Computed values

## CaScS2 (space group R-3m), neutral Sc vacancy, 28-atom cell
HISS results
N(E) within ~0.4 eV of EF: 0.281 states/eV per atom

## Ag5Se4 (space group I4/m), Ag-site Au (Au_Ag) (6-fold site), sublattice concentration 1/15
optPBE-vdW results
N(E) within ~0.4 eV of EF: 0.469 states/eV per atom

## ZrAuIn2 (space group P4/mmm)
vdW-DF2 results
N(E) within ~0.4 eV of EF: 0.440 states/eV per atom

## TaNbC2 (space group P-3m1), C-site O (O_C) (next to 4 Nb and 1 Ta), 25% O-doped
rev-vdW-DF2 results
N(E) within ~0.4 eV of EF: 0.512 states/eV per atom

## Sn5BiSe6 (space group C2/m)
r²SCAN results
N(E) within ~0.4 eV of EF: 0.291 states/eV per atom

## Sc2InS (space group R-3m)
HSEsol results
N(E) within ~0.4 eV of EF: 0.378 states/eV per atom

## La2AuZn4Al3 (space group P-4m2), neutral Al vacancy (V_Al) (5-fold site), 30-atom simulation cell
GGA-PBEsol results
N(E) within ~0.4 eV of EF: 0.558 states/eV per atom

## Sc5Se4 (space group I4/m), Se-site Te (Te_Se), sublattice concentration 1/12
BEEF-vdW results
N(E) within ~0.4 eV of EF: 0.877 states/eV per atom

## SrReSi (space group P4/nmm)
r²SCAN results
N(E) within ~0.4 eV of EF: 0.754 states/eV per atom

## YbCo3 (space group R-3m), Co-site Ru (Ru_Co) (site 2 of 3), 11.1% Ru-doped
EV93 results
remark: 4f moments left out
N(E) within ~0.4 eV of EF: 1.076 states/eV per atom
spin polarisation in the vicinity of the Fermi level: -60.75 %
net spin magnetic moment per cell: 12.39 μ_B
highest spin moment of any atom: 1.765 μ_B

## PtAgBi2 (space group P-3m1)
r²SCAN+SOC results
N(E) within ~0.4 eV of EF: 0.387 states/eV per atom

## Sn2Ge3 (space group Cm), neutral Sn vacancy (V_Sn) (site 4 of 4), 30-atom simulation cell
HISS results
N(E) within ~0.4 eV of EF: 0.173 states/eV per atom